DFT (r2SCAN) gives LiZn3 (P-3m1) a net magnetization of 0.0 μB/atom.
hybrid DFT (HSE06) predicts that Rb₂BiNbO₆ (Fm3̄m) has a net magnetization of 0.0 μB/atom.
DFT (r2SCAN) predicts that Cd₂GaF₇ (Pnma) has a net magnetization of 0.0 μB/atom.
DFT (r2SCAN) gives NaGdTi₂O₆ (Cmcm) a largest atom-resolved magnetic moment of 6.90 Bohr magnetons, a magnetic polarization J of 0.00 T and an E(lowest non-FM order) − E(FM) of -1 meV per magnetic atom.
DFT (r2SCAN) gives Lu5Ir3 (P63/mcm) a bulk modulus B_0 of 105 GPa.
the Bethe-Salpeter equation (on r2SCAN's bands) gives Ca(OH)Br (P6₃mc) a BSE binding energy of the lowest singlet exciton of 0.525 eV, an E(first bright exciton) − E(S_1) of 0.000 meV and an energy spacing from the lowest singlet exciton (S_1) to the first nondark one of 0.000 meV.
DFT (r2SCAN) predicts that TlScSe₂ (R3̄m) (temperature: 300) has a phonon thermal conductivity along the c axis at 300 K from r2SCAN Boltzmann transport calculations of 0.88 W m-1 K-1.
hybrid DFT (HSE06) predicts that GaN (P4₂/mnm) has a lattice thermal conductivity along the most conductive direction at 300 K from the Boltzmann transport equation with HSE06 of 202.07 W m-1 K-1.
r2SCAN+rVV10 predicts that Zr₂Ni₂InBi (I4̄2d) has a net magnetization of 0.0 μB/atom.
the bands' velocities (r2SCAN, with PBEsol's spin-orbit correction) gives Hf₂CdC (P6₃/mmc) (spin-orbit: if heavy) a plasma energy ħω_p (r2SCAN) of 4.39 eV.
DFT-PBEsol predicts that the Au₃Hg(110) surface (Pm3̄m) has an E_surf of 0.8 J m⁻².
AMSET without the carriers' screening of phonons (r2SCAN's bands fitted to HSE06's, with spin-orbit coupling) gives Hf₄Zr₆Rh₉AuPb₂Bi₈ (P4̄) (temperature: 900, bands: hse06, carriers: electrons, doping: 19) a μ_n at 900 K from AMSET of 10 cm²/Vs, an electron mobility μ_e at 900 K along the second-highest-mobility axis (AMSET) of 10 cm²/Vs, a relative contribution of polar optical phonons to electron scattering in the pure crystal at 900 K of 94 %, a polar optical phonon scattering rate of electrons in the pure crystal at 900 K of 93.8 per ps, an electron mobility at n = 10¹⁹ cm⁻³ and 900 K (AMSET) of 9 cm²/Vs and an electrical conductivity at an electron concentration of 10¹⁹ cm⁻³ and 900 K (AMSET) of 15 S/cm.
DFT (r2SCAN) predicts that La3TiN4F (I4/mcm) has a ΔE_f of -2.1 eV/atom.
DFT (r2SCAN) gives LaAg₆In₆ (P4/nbm) a calculated band gap of 0.0 eV.
Boltzmann equation in r2SCAN+U predicts that CrWO₄ (Cmmm) (temperature: 300) has a mean phonon Γ/ω at 300 K (r2SCAN+U BTE) of 0.90 % and a proportion of κ_lat due to intermode phonon tunnelling at 300 K (Boltzmann transport, r²SCAN+U) of 0.00 %.
DFT (r2SCAN) gives Cs₄BaSr₃As₄O₁₂ (P3) a mean atomic volume of 21 Å³ per atom.